Within HSE06, substitutional arsenic on the silicon site next to an oxygen-site vacancy in quartz (SiO₂) [P3₂21] (remark: the host may rearrange around As_Si–v_O(+1)) is found to have a binding energy (positive if they attract) (As_Si(+1) + v_O(0) → As_Si–v_O(+1)) of 2.75 eV.

Within r2SCAN, substitutional calcium on the hafnium site next to hydrogen in an interstitial position in monoclinic HfO₂ is found to have a binding energy (positive if they attract) (Ca_Hf(-2) + H_i(+1) → Ca_Hf–H_i(-1)) of 0.86 eV and a binding energy (positive if they attract) (Ca_Hf(-2) + H_i(-1) → Ca_Hf–H_i(-3)) of -0.18 eV.

Cl on O's site next to Y on Zr's site in monoclinic ZrO2 [P21/c] was studied in PBE0 (remark: the host may rearrange around Cl_O(+3); the host may rearrange around Y_Zr(+1)), where its binding energy (positive if they attract) (Cl_O(+3) + Y_Zr(+1) → Cl_O–Y_Zr(+4)) equals 0.74 eV.